[DFT (PBEsol)] orthorhombic BiO₃Sb [Pna2₁, No. 33], +3% uniaxial strain along [100], other dimensions held: lowest zone-center optical phonon frequency (negative if imaginary) = 32.09 1/cm, mean electronic dielectric constant ε∞ = 5.588, mean long-wavelength refractive index = 2.364
[hybrid DFT (HSE06)] orthorhombic C₃Nb₂Ta [Immm, No. 71]: atomic volume = 11.0 Å3/atom
[DFT (r2SCAN)] Ti4Ni3 [P6/mmm]: DOS near EF (about ±0.2 eV) = 0.962 states/eV per atom
[LAK] tetragonal Sb₂ScTi₂Zr [I4mm, No. 107]: DOS near EF (about ±0.2 eV) = 0.746 states/eV per atom
[TASK] orthorhombic As₂Ga₂InSb [Imm2, No. 44]: reciprocal of the direction-averaged inverse hole effective mass = 0.083 m₀
[rVV10] ScGeTe3 [P-31m]: c33 = 33.32 GPa, c44 = 10.46 GPa, Poisson's ratio νH in the Hill approximation = 0.261
[DFT (r2SCAN)] tetragonal Ba₂FLaO₃ [P4/nmm, No. 129]: atomic volume = 20.7 Å3/atom
[DFT (r2SCAN)] orthorhombic AgCu₃V₆ [Amm2, No. 38]: DOS near EF (about ±0.4 eV) = 0.749 states/eV per atom, highest Gamma-point phonon wavenumber of the calculated cell = 313.1 1/cm, excess enthalpy over a mechanical mixture of I4/mmm V₃Ag₂ and I4/mmm V₃Cu₂ = 31.86 meV/atom
[DFT (r2SCAN)] CoGa [P213]: net magnetic moment μ = 0.48 μB per atom
[DFT (r2SCAN)] AgCuCdGeS4 [I-4]: lowest zone-center optical phonon frequency (negative if imaginary) = 44.53 1/cm, lattice thermal conductivity (κxx + κyy + κzz)/3 at 300 K = 1.752 W/m-K, in-plane (⊥ c) lattice thermal conductivity at 300 K = 1.891 W/m-K, phonon thermal conductivity along the c-axis at 300 K = 1.475 W/m-K, lattice thermal conductivity (κxx + κyy + κzz)/3 at 300 K with one isotope per element = 1.761 W/m-K
[hybrid DFT (HSE06)] tetragonal AuCu₂InSn₈ [I4/mmm, No. 139]: calculated energy gap = 0.00 eV
[GFN1-xTB (tight binding)] trigonal Al₅As₃InP₃ [P3m1, No. 156], -2% biaxial strain in the (0001) plane: atomic volume = 21.8 Å3/atom